With r2SCAN, we obtain for an ordered alloy with Ca on 1 of 8 Al sites in AlN in P63mc (wurtzite structure, neutral Al7CaN8 cell of symmetry Cm, in shear on (10-10) along [-12-10], other stresses relaxed) (remark: the cell distorts with no load, and only one orientation of that was followed) a μ_tot per 16-atom cell (shear strain γ = 0%) of 1 Bohr magnetons, a μ_tot per 16-atom cell (shear strain γ = 1.4%) of 1 Bohr magnetons, a μ_tot per 16-atom cell (shear strain γ = 3.5%) of 1 Bohr magnetons, a μ_tot per 16-atom cell (shear strain γ = 7%) of 1 Bohr magnetons, a μ_tot per 16-atom cell (shear strain γ = 10.5%) of 1 Bohr magnetons and a μ_tot per 16-atom cell (shear strain γ = 14%) of 1 Bohr magnetons.